First-principles data

MoF₃/MoSi₂(110) (tetragonal phase, Mo/Si-terminated) by rev-vdW-DF2 → shortest interfacial Mo–Si bond, adsorbate Mo to surface Si 2.38 Å, shortest Mo(adsorbate)–Mo(surface) bond length 2.94 Å, shortest interfacial F–Mo bond, adsorbate F to surface Mo 2.15 Å, maximum Mo-F bond length within the adsorbate 2.04 Å
MoBr(ads) on Mo₅Si₃(110) with Si termination by rev-vdW-DF2 → shortest interfacial Mo–Si bond, adsorbate Mo to surface Si 2.36 Å, shortest Mo(adsorbate)–Mo(surface) bond length 2.81 Å, shortest interfacial Br–Mo bond, adsorbate Br to surface Mo 2.65 Å, Mo–Br bond distance in the adsorbate 2.68 Å
MoCp adsorbed on Si-terminated Mo3Si(110) by rev-vdW-DF2 → shortest interfacial Mo–Si bond, adsorbate Mo to surface Si 2.54 Å, shortest Mo(adsorbate)–Mo(surface) bond length 2.56 Å, maximum Mo-C bond length within the adsorbate 2.37 Å, maximum C–C bond distance in the adsorbate 1.43 Å
Mo(CH3NCH2)(N(CH3)2)3 adsorbed on Mo(110) precovered with 14.3 Si per nm², 1.75 nm² cell by rev-vdW-DF2 (remark: an adsorbed state may be short-lived) → shortest interfacial Mo–Si bond, adsorbate Mo to surface Si 2.56 Å, shortest interfacial C–Si bond, adsorbate C to surface Si 1.95 Å, shortest interfacial N–Si bond, adsorbate N to surface Si 1.86 Å, maximum Mo-N bond length within the adsorbate 2.35 Å, maximum C-N bond length within the adsorbate 1.50 Å
MoF₆ on the bare (001) surface of TiSi₂ in the C54 structure, molecular adsorption, coverage 0.64 nm⁻² by r2SCAN+rVV10 (remark: partly dissociated, with a bond stretched by over 18%; the thin slab distorts; the surface is metastable, as it has a lower form; at best metastable, as a reacted form is lower in r2SCAN+rVV10; a bond of the surface opens) → closest bonding distance of adsorbate Mo to surface Si 2.48 Å, closest bonding distance of adsorbate F to surface Ti 1.93 Å, closest bonding distance of adsorbate F to surface Si 1.72 Å, largest Δr(Mo–F) upon adsorption 0.425 Å